At the optB88-vdW level, Al9Ni4Co2 (R3) (remark: doubtful: it includes the strain energy of another functional's geometry) shows a mixing enthalpy with respect to P-3m1 Co2Al3 and P-3m1 Ni2Al3 of -6.569 meV atom⁻¹.